Calculated properties

Calculations on a free-standing (011) slab of nonpolar orthorhombic (Pbcn) ZrO2 with 12 cation layers (hkl relative to a 5.0 Å × 5.6 Å × 5.2 Å cell, unpassivated) with r2SCAN+rVV10 (remark: not checked against measurements; the Pbcn crystal isn't quite a minimum; it may have no barrier to the lower form; only metastable) yield a cation interlayer distance d_1,2, counted from the surface and averaged over the two sides of the slab of 1.796 Å and a cation interlayer distance d_3,4, counted from the surface and averaged over the two sides of the slab of 1.974 Å.